First-principles data

1. monoclinic lutetium orthotantalate [P2_1/c]: DFT-r2SCAN spin-orbit-corrected cohesive energy E_coh 7.34 eV per atom
2. triclinic CaCuW2O8 [P-1]: DFT-r2SCAN spin-orbit-corrected cohesive energy E_coh 5.95 eV per atom